We ran rev-vdW-DF2 on adsorbed CH2CHCHCH on Ru(10-11) and found that its shortest bond from adsorbate C to surface Ru is 2.04 Å, its longest C-H bond length within the adsorbate is 1.13 Å and its longest C-C bond length within the adsorbate is 1.47 Å.